C-site P near the boundary between SiO$_2$ and polar-face 4H-SiC, 1.2 Å into the 4H-SiC from interface 1, the Si face, (0001), of 4H-SiC against SiO2, at a site bonded to 4 Si, Fermi level at the VBM of 4H-SiC, against black P and graphite / DFT-HSE06 (remark: one site in one model; not checked against measurements) / defect formation energy E$_f$ for q = +1 -0.48 eV
4H-silicon carbide (P6$_3$mc, no. 186), Re$_{Si}$ center, 4H polytype, charge +2, spin 1/2, on the quasi-cubic site of Si, about C1 symmetry, nucleus: Si with 4 C at 1.87 to 1.92 Å, 3.17 Å from the atom with the most spin / PBEsol on HSE06 geometries (remark: the isotropic part lacks core polarization) / ²⁹Si a$_{iso}$ -47.7 MHz / ²⁹Si anisotropic hyperfine parameter b (with A∥ = a + 2b) -5.32 MHz
amorphous GaZnO_x (Ga/Zn = 1/1), O atom (bonded to 2 Ga and 2 Zn; to 2 Ga and 1 Zn without the defect; 3.38 Å from the defect) at an O vacancy (charge +2; the missing O was bonded to 1 Ga and 2 Zn; nearest metals Zn at 1.9 Å, Ga at 2.4 Å, Zn at 2.4 Å, Ga at 2.7 Å and Zn at 2.8 Å) / HSE06 on r²SCAN geometries (remark: such values missed their lab check; a learned potential made the glass) / nuclear quadrupole coupling constant C_Q of ¹⁷O -1.42 MHz
hafnia (HfO$_2$) (Pca2$_1$, no. 29), O$_{i}$-Zr$_{Hf}$, charge -1, spin 1/2, about C1 symmetry, nucleus: Hf with 8 O at 2.02 to 2.88 Å, 2.88 Å from the atom with the most spin / DFT-HSE06 (remark: this charge is never the stable one; the electron may be partly the host's own; the isotropic part lacks core polarization) / hafnium-177 hyperfine interaction tensor eigenvalue closest to zero -7.12 MHz / ¹⁷⁷Hf HFC principal value A$_{ii}$ (second largest in magnitude) -7.17 MHz / hafnium-177 hyperfine interaction tensor eigenvalue farthest from zero -8.11 MHz
InMe3 adsorbed on AlN(10-10), with one F on each top Al and one H on each top N, coverage 1.08 per nm², intact / r²SCAN+rVV10 / closest bonding distance of adsorbate In to surface F 2.49 Å / largest adsorption-induced change in In-C bond length 0.014 Å
wurtzite GaN (P63mc), As on N's site next to a vacancy of N, net spin 0 μB at charge +1 and 1 μB at charge 0, in a metastable form at charge +1 / DFT-r2SCAN (remark: this method missed its lab check) / (+1/0) charge transition level above the VBM 1.99 eV / (+1/0) charge transition level below the CBM 0.38 eV
gaseous Mo(CNMe), name: (methyl isocyanide)molybdenum / binary-encounter-Bethe (BEB) theory on G0W0 levels//ωB97X-D3(BJ) (remark: not checked against measurements; a ground state's spin is unsure) / electron-impact TICS at 8 eV 0.513 Å² / electron-impact TICS at 10 eV 1.91 Å² / electron-impact TICS at 12 eV 3.30 Å² / electron-impact TICS at 15 eV 5.40 Å² / electron-impact TICS at 20 eV 8.61 Å² / electron-impact TICS at 30 eV 12.4 Å²
near-interface V_Ga for SiO$_2$ on polar-face GaN, 5.9 Å into the GaN from interface 1 (Ga-face (0001) GaN against SiO$_2$), site bonded to 4 N / DFT-HSE06 (remark: one site in one model; the defect moves or rebonds away from this site; not converged with the cell's size; an unsure charge correction; this method missed its lab check; includes rebonding) / Franck–Condon (vertical) charge transition level, +3 → +2, above the GaN valence band edge 2.16 eV / relaxation energy after the vertical transition from charge +3 to +2 1.32 eV / Franck–Condon (vertical) charge transition level, +2 → +3, above the GaN valence band edge -0.30 eV / relaxation energy after the vertical transition from charge +2 to +3 1.14 eV / ΔQ (+3/+2) 14.0 amu^½ Å
slab of Si$_{0.5}$Ge$_{0.5}$(100)-(2×1) with one Cl at each end of every surface dimer, one impact of a neutral 25 eV Ar atom, normal incidence, aimed 0.1 Å from the highest Si atom, on a line passing 0.64 Å from an Cl 1.9 Å above the top and 0.10 Å from an Si at the top, slab at 0 K / r²SCAN molecular dynamics (remark: not checked against measurements; one trajectory, not a mean) / rotational and vibrational kinetic energy of the GeCl2 ejected from the front (as it comes clear) 0.83 eV
hydroxylated α-Al$_2$O$_3$(0001) (15.3 bridging OH/nm²), O atom (in C4FeO4; bonded to C; 2.7 Å above the adsorbate-free surface's top heavy atom; one of 2 alike) of the adsorbed product of the step Fe(CO)5 → Fe(CO)4* + CO, adsorption density 0.73 nm⁻² / r²SCAN on r²SCAN+rVV10 geometries (remark: the product may have lower forms) / ground-state Bader charge of O -1.15 e / spread of initial-state O 1s binding-energy shifts over like sites (maximum minus minimum) 0.06 eV
gas-phase formation of TaH$_3$F$_2$ and HF from TaH$_2$F$_3$ and H$_2$ by protonolysis / transition-state theory with Eckart tunneling on PW6B95-D3(BJ)//ωB97X-D3(BJ) (remark: the same calculation in ωB97M-V missed its lab check on rates) / log10 of the high-pressure-limit rate constant (cm³ molecule⁻¹ s⁻¹) at 100 °C -32.2 / log10 of the high-pressure-limit rate constant (cm³ molecule⁻¹ s⁻¹) at 200 °C -27.9 / log10 of the high-pressure-limit rate constant (cm³ molecule⁻¹ s⁻¹) at 300 °C -25.1 / log10 of the high-pressure-limit rate constant (cm³ molecule⁻¹ s⁻¹) at 400 °C -23.1
tantalum disilicide (TaSi$_2$) (P6$_2$22, no. 180), Pd$_{Ta}$ center / optB86b-vdW on r²SCAN geometries (remark: not checked against measurements) / dissolution energy of Pd with elemental bulk Pd and Ta as reference states 1.84 eV
near-interface V_O–H defect in the o-Hf$_{0.5}$Zr$_{0.5}$O$_2$(100)/a-SiO$_2$ stack, distance from interface 1 into the amorphous SiO$_2$: 1.9 Å / DFT-HSE06 (remark: one site in one model; not checked against measurements) / H binding energy at fixed charge state q = 0 (free-atom reference, positive = bound) 0.50 eV / binding energy (positive if bound) relative to a free H atom (Fermi level at the CBM of orthorhombic Hf0.5Zr0.5O2) 3.55 eV
pristine (111) facet of Rh, ordered monolayer of the thiol C11H24OS (R-SH → RS* + ½ H2, R = 11-hydroxyundecyl), 1-molecule cell, 5.36 molecules/nm² / r²SCAN+rVV10 on rev-vdW-DF2 geometries (remark: not checked against measurements) / reaction energy per molecule relative to the uncoated surface and gas-phase molecules (negative = favorable) -2.90 eV / substrate work function before coating 5.25 eV
Al(CH3CH(CH2)CH3)3 adsorbed on Al/Cu-terminated θ-CuAl2(101) / detailed balance with unit sticking on optB88-vdW//rev-vdW-DF2 (remark: the same calculation in rev-vdW-DF2 missed its lab check on binding energies; some starts fell apart, so it may be short-lived) / log10 of the rate constant for desorption in s⁻¹ at 200 °C 4.4 / log10 of the rate constant for desorption in s⁻¹ at 300 °C 6.7 / log10 of the rate constant for desorption in s⁻¹ at 400 °C 8.3
a-In-W-O (In:W = 14:1) containing an H_i defect, E$_F$ at the CBM, referenced to ½H$_2$ / DFT-HSE06 (remark: a learned potential made the glass; the activation energy is too high, to judge by measurements on In-Ga-Zn oxides) / σ(E$_f$,min + E$_m$,LR) over samples, q = +1 0.10 eV
dititanium nitride (Ti$_2$N) (P4$_2$/mnm, no. 136), anti-rutile-type structure, in tension along [001], other stresses relaxed / DFT-r2SCAN / volume change at 1% tensile strain 0.6 % / volume change at 2.5% tensile strain 1.5 % / volume change at 5% tensile strain 2.9 % / volume change at 7.5% tensile strain 4.3 % / volume change at 10% tensile strain 5.6 % / volume change at 12.5% tensile strain 6.8 %
amorphous oxide with a metal composition of In:Ga:Zn = 2:1:3, Zn atom (bonded to 4 O; 3.73 Å from the defect) at an O vacancy (charge +2; the missing O was bonded to 2 In and 2 Zn; nearest metals Zn at 2.1 Å, In at 2.3 Å, In at 2.3 Å, Zn at 2.4 Å and Zn at 3.5 Å) / HSE06 on r²SCAN geometries (remark: such values missed their lab check; a learned potential made the glass) / ⁶⁷Zn C_Q -18.8 MHz
amorphous oxide with a metal composition of In:Ga:Zn = 2:3:1, Ga atom (bonded to 5 O at 1.86 to 2.02 Å), sample 4, generated by quenching, no defect introduced / HSE06 on r²SCAN geometries (remark: such values missed their lab check; a learned potential made the glass) / ⁷¹Ga NMR quadrupolar coupling parameter C_Q 9.2 MHz
a Ge dangling bond (backed by two Si and one Ge) near the interface of SiO2 on relaxed Si0.25Ge0.75(001), 0.9 Å into the Si0.25Ge0.75 from interface 1, total charge 0, reaction: Ge• + HF → Ge-F + H / DFT-r2SCAN (remark: one path at one site in one model; the released atom ends up bonded, not free; an end point may not be fully relaxed; not checked against measurements) / E$_a$ (forward) 1.19 eV
H2 adsorbed on Al-terminated Al3Ta(110) precovered with 10.0 C per nm², 1.4 nm² cell / rev-vdW-DF2 (remark: the surface itself rearranges; the layer rearranges into a lower form than its reference; may include a further rebuilding of the surface) / ΔΦ (after minus before adsorption) -0.02 eV / highest adsorbate normal-mode frequency (harmonic approximation) 4271 cm-1
SiH2(NHtBu)2 adsorbed on bare Ta(110), not dissociated, surface concentration 0.81E14 cm-2 / r²SCAN+rVV10 (remark: at best metastable, as a reacted form is lower in r2SCAN+rVV10) / closest bonding distance of adsorbate Si to surface Ta 2.58 Å / closest bonding distance of adsorbate N to surface Ta 2.42 Å / closest bonding distance of adsorbate H to surface Ta 1.90 Å / largest adsorption-induced change in Si-H bond length 0.160 Å / largest adsorption-induced change in Si-N bond length 0.110 Å / largest adsorption-induced change in C-N bond length 0.041 Å
α-tin monoxide (P4/nmm, no. 129), H$_{i}$-K$_{Sn}$, charge 0, atom: K with 4 O at 2.60 to 2.79 Å, part of the defect / HSE06 ΔSCF on r²SCAN geometries (remark: such values missed their lab check, which had only other elements) / ΔE$_B$(K 2p) relative to K_Sn (q = -1) 0.48 eV
tantalum diboride (TaB$_2$) (P6/mmm, no. 191), C$_{i}$ center, competing low-energy geometry, C–B coordination number 2, d(C–nearest ideal B site) = 1.03 Å / DFT-r2SCAN (remark: the real crystal is probably full of vacancies, unlike this ideal one; rough, from a coarse k-mesh) / Ω$_{rel}$ 13.2 Å3
anatase-phase TiO$_2$ (space group I41/amd) with 1.56% of the Ti atoms replaced by Si (4.6×10²⁰ cm⁻³), regularly spaced neutral dopants, constrained to the pristine r2SCAN cell, no SO coupling / LAK on r²SCAN geometries (remark: the same calculation in HSE06 missed its lab check; other states lie between the host-like edges) / calculated doped-minus-undoped band gap difference using the host-like band edges 0.006 eV
amorphous oxide with a metal composition of In:Ga:Zn = 1:2:1, O atom (bonded to 2 In and 2 Zn; 3.00 Å from the defect) at interstitial H (charge -1; as H on metal; nearest metals In at 1.7 Å, Ga at 1.8 Å, Ga at 2.5 Å, Zn at 3.1 Å and Ga at 3.4 Å) / HSE06 on r²SCAN geometries (remark: such values missed their lab check; a learned potential made the glass; usually not the lowest form at this charge; includes a lasting rearrangement of the glass) / nuclear quadrupole coupling constant C_Q of ¹⁷O -2.06 MHz
Si(100)-(2×1), with one F on each dimer atom, one impact of a neutral 25 eV Kr atom, incident along the normal, on a line that passes 1.31 Å from Si 2.5 Å below the top and 0.63 Å from Si 3.9 Å below the top, slab at 0 K, at the moment of the greatest force on the projectile / DFT-r2SCAN (remark: not checked against measurements; one trajectory, not a mean) / potential energy change ΔE$_{pot}$ from the resting slab and far-off projectile 10.27 eV
the reaction Ru(tmm)(CO)3* → Ru(tmm)(CO)2* + CO* on Ru(10-15) precovered with 8.9 CO per nm², 1.69 nm² cell, tmm: trimethylenemethane / r²SCAN+rVV10//rev-vdW-DF2 (remark: the same calculation in rev-vdW-DF2 missed its lab check on clean surfaces' barriers; the clean surface's value is doubtful) / ΔE$_{TS}$ relative to the clean surface (gas-phase reference for both) 1.76 eV
wurtzite BeO (P63mc), interstitial H next to interstitial H, charge 0, C3v symmetry, local vibrational mode: the highest of 3, mainly a stretch of H-H / DFT-r2SCAN / vibrational frequency in the harmonic approximation 4849 cm-1 / harmonic LVM frequency ω after D substitution of both H atoms in the defect 3431 cm-1
silicon (amorphous, hydrogenated, 10 at.% H, cell formula H$_{12}$Si$_{108}$), one Ar atom, at one cell's bottleneck, in a ring of 11 Si atoms, centred 2.18 Å from the nearest atom of the undisturbed glass, closest contact Ar to Si 2.61 Å / r²SCAN+rVV10 (remark: not checked against measurements; a learned potential made the glass) / permeation energy barrier ΔE$_{perm}$ (top of the easiest pathway through the glass, with the free gas as zero) 5.26 eV / diffusion barrier (highest point on the lowest-barrier path through the glass, relative to the lowest-energy site) 5.18 eV / ΔZPE (permeation barrier) 0.03 eV
amorphous oxide with a metal composition of In:Ga:Zn = 1:4:1, Zn atom (bonded to 4 O; 2.54 Å from the defect) at interstitial H (charge +1; as a hydroxyl; nearest metals Ga at 2.4 Å, Zn at 2.5 Å, In at 2.6 Å, In at 2.8 Å and Zn at 3.4 Å) / LAK on r²SCAN geometries (remark: such values missed their lab check; a learned potential made the glass) / ⁶⁷Zn C_Q 25.6 MHz
hexagonal lanthana (P-3m1, no. 164), C$_{La}$ center, charge +1, at a 4-fold site of O, 4-fold site of O and a 4-fold site of O, C1 symmetry, local vibrational mode: the 5th highest of 6, mostly of atoms other than the defect's C / DFT-r2SCAN (remark: its lab check passed, but had no case like this; the structure may be metastable in r2SCAN) / Δω$_{harm}$ (¹²C→¹³C at defect C) -1.9 cm-1